DFT results

When Ga2Al2As3P [Pm] is calculated with GGA-PBEsol, the energy of mixing from GaAlAs2 and GaAlP2 in the Pmc21 structure is 5.539 meV/atom.